Computed values

1. K2Tl2PtO6 [#12]: DFT (r2SCAN) B0 71 GPa
2. TiPd3Zn2 [#123]: DFT (r2SCAN) B0 164 GPa